DFT results

| compound | space group | system | theory | remark | calculated E<sub>gap</sub> [eV] |
|---|---|---|---|---|---|
| Cs4BaSr3Bi4 | I-42m | -0.8% biaxial strain in the (001) plane | r2SCANh | - | 1.50 |
| Al<sub>3</sub>Ir<sub>4</sub>W | P4/mmm | using the WCu<sub>4</sub>Al<sub>3</sub> cell parameters | HSE06 | doubtful: it relaxed to a cell whose proportions differ from the given one's by over 8% | 0.00 |
| ZnMg<sub>3</sub>O<sub>4</sub> | Pmmm | - | HSE06 | - | 4.86 |
| AlSeCl7 | P1 | at 8 GPa | r2SCAN0 | - | 4.81 |
| MgZn7O8 | P3m1 | -1.5% biaxial strain in the (0001) plane | HSE06 | - | 2.81 |
| PbLi<sub>2</sub>F<sub>6</sub> | P-31m | - | mBEEF | - | 3.73 |
| NiLa<sub>2</sub>Te | R-3m | - | r2SCAN+rVV10 | - | 0.00 |
| AgNaF<sub>2</sub> | P6<sub>3</sub>/mmc | - | r2SCAN | - | 1.98 |
| Zn<sub>3</sub>Mg<sub>2</sub>SSe<sub>4</sub> | Cm | - | rVV10 | - | 1.61 |
| NbHf<sub>3</sub>CN<sub>3</sub> | Pmmm | using the Hf<sub>3</sub>ZrCN<sub>3</sub> cell parameters | HSEsol | - | 0.00 |
| PtRhB2 | F222 | - | HISS+SOC | - | 0.00 |
| RhAuO<sub>2</sub> | P6<sub>3</sub>/mmc | - | PBEsol+DMFT | - | 0.91 |
| PdTa<sub>3</sub> | Pm-3n | - | r2SCAN-L | - | 0.00 |
| Sn<sub>3</sub>Te<sub>2</sub>Se | R32 | - | HSE06 | - | 0.00 |
| MgGeZn<sub>2</sub>O<sub>4</sub> | Pmm2 | - | r2SCAN+rVV10 | - | 1.94 |
| TiTa<sub>5</sub>N<sub>6</sub> | Imm2 | - | HSE06 | - | 0.00 |